compound	symmetry	system	functional	result
Pd7Te	Fm-3m	neutral Te vacancy, 32-atom cell, Te-rich	PET-OMat-S (machine-learned potential)	defect formation energy 2.18 eV
ordered Cd0.75Hg0.25S	P1, No. 1	neutral vacant cadmium site (site 4 of 6), 32-site supercell, all Δμ = 0 relative to the elemental phases	DFT-r2SCAN	defect formation energy 4.49 eV
BiSe2	C2/m	-	rVV10	computed band-gap energy 0.58 eV
ordered HgS0.5Te0.5	I-42d, No. 122	neutral vacant tellurium site, periodic cell with 32 atoms	DFT-PBEsol	computed largest spacing between adjacent energy levels near the Fermi level 0.248 eV; computed E_LUMO − E_HOMO 0.248 eV